Calculated properties

At the r2SCAN+rVV10 level, glassy AlLaBSiOx (Al:La:B:Si = 46:24:16:14) (remark: a learned potential made the glass) shows an isochoric specific heat capacity from harmonic phonons at 100 K of 0.212 J g⁻¹ K⁻¹, an isochoric specific heat capacity from harmonic phonons at 150 K of 0.324 J g⁻¹ K⁻¹, an isochoric specific heat capacity from harmonic phonons at 200 K of 0.416 J g⁻¹ K⁻¹, an isochoric specific heat capacity from harmonic phonons at 250 K of 0.491 J g⁻¹ K⁻¹, an isochoric specific heat capacity from harmonic phonons at 300 K of 0.551 J g⁻¹ K⁻¹ and an isochoric specific heat capacity from harmonic phonons at 400 K of 0.637 J g⁻¹ K⁻¹. According to r2SCAN+rVV10, glassy TiNbOx (Ti:Nb = 70:30) (remark: a learned potential made the glass) has an isochoric specific heat capacity from harmonic phonons at 100 K of 0.224 J g⁻¹ K⁻¹, an isochoric specific heat capacity from harmonic phonons at 150 K of 0.356 J g⁻¹ K⁻¹, an isochoric specific heat capacity from harmonic phonons at 200 K of 0.460 J g⁻¹ K⁻¹, an isochoric specific heat capacity from harmonic phonons at 250 K of 0.539 J g⁻¹ K⁻¹, an isochoric specific heat capacity from harmonic phonons at 300 K of 0.597 J g⁻¹ K⁻¹ and an isochoric specific heat capacity from harmonic phonons at 400 K of 0.674 J g⁻¹ K⁻¹. At the r²SCAN level, non-crystalline Co–Nb–B–P (57 at.% Co, 15 at.% Nb, 12 at.% B and 16 at.% P) (remark: a learned potential made the glass) shows an isochoric specific heat capacity from harmonic phonons at 500 K of 0.439 J g⁻¹ K⁻¹ and an isochoric specific heat capacity from harmonic phonons at 600 K of 0.446 J g⁻¹ K⁻¹. According to r²SCAN, non-crystalline Fe–Y–B (67 at.% Fe, 18 at.% Y and 15 at.% B) (remark: a learned potential made the glass) has an isochoric specific heat capacity from harmonic phonons at 100 K of 0.239 J g⁻¹ K⁻¹, an isochoric specific heat capacity from harmonic phonons at 150 K of 0.317 J g⁻¹ K⁻¹, an isochoric specific heat capacity from harmonic phonons at 200 K of 0.361 J g⁻¹ K⁻¹, an isochoric specific heat capacity from harmonic phonons at 250 K of 0.388 J g⁻¹ K⁻¹, an isochoric specific heat capacity from harmonic phonons at 300 K of 0.405 J g⁻¹ K⁻¹ and an isochoric specific heat capacity from harmonic phonons at 400 K of 0.425 J g⁻¹ K⁻¹. At the r²SCAN level, glassy Mo–B–P (54 at.% Mo, 40 at.% B and 6 at.% P) (remark: a learned potential made the glass) shows an isochoric specific heat capacity from harmonic phonons at 500 K of 0.389 J g⁻¹ K⁻¹ and an isochoric specific heat capacity from harmonic phonons at 600 K of 0.400 J g⁻¹ K⁻¹. At the r2SCAN+rVV10 level, glassy SiBTiOx (Si:B:Ti = 50:31:19) (remark: a learned potential made the glass) shows an isochoric specific heat capacity from harmonic phonons at 100 K of 0.282 J g⁻¹ K⁻¹, an isochoric specific heat capacity from harmonic phonons at 150 K of 0.428 J g⁻¹ K⁻¹, an isochoric specific heat capacity from harmonic phonons at 200 K of 0.553 J g⁻¹ K⁻¹, an isochoric specific heat capacity from harmonic phonons at 250 K of 0.658 J g⁻¹ K⁻¹, an isochoric specific heat capacity from harmonic phonons at 300 K of 0.747 J g⁻¹ K⁻¹ and an isochoric specific heat capacity from harmonic phonons at 400 K of 0.885 J g⁻¹ K⁻¹. According to r2SCAN+rVV10, glassy Hf-Si-O-N (cation ratio Hf:Si = 75:25, N/(N+O) = 0.16) (remark: a learned potential made the glass) has an isochoric specific heat capacity from harmonic phonons at 100 K of 0.123 J g⁻¹ K⁻¹, an isochoric specific heat capacity from harmonic phonons at 150 K of 0.183 J g⁻¹ K⁻¹, an isochoric specific heat capacity from harmonic phonons at 200 K of 0.232 J g⁻¹ K⁻¹, an isochoric specific heat capacity from harmonic phonons at 250 K of 0.269 J g⁻¹ K⁻¹, an isochoric specific heat capacity from harmonic phonons at 300 K of 0.298 J g⁻¹ K⁻¹ and an isochoric specific heat capacity from harmonic phonons at 400 K of 0.338 J g⁻¹ K⁻¹. At the r²SCAN level, amorphous Zr76Ni24 (remark: a learned potential made the glass) shows an isochoric specific heat capacity from harmonic phonons at 500 K of 0.294 J g⁻¹ K⁻¹ and an isochoric specific heat capacity from harmonic phonons at 600 K of 0.296 J g⁻¹ K⁻¹.